silicon vacancy on the silicon-terminated (112) face of WSi2 (C11b), top atoms rearranged into the most stable geometry found in the bulk-terminated surface cell; RPBE (remark: the same calculation in r2SCAN missed its lab check on pure metals' adatoms; may depend on the cell's size; this form of the face wouldn't be stable in equilibrium; may not be converged with the cell's size); ΔE_f + ΔE_m for diffusive transport along [11-1], stoichiometric crystal at 300 °C 1.72 eV; sum of formation and migration energies for diffusion across [11-1], stoichiometric composition at 300 °C 1.04 eV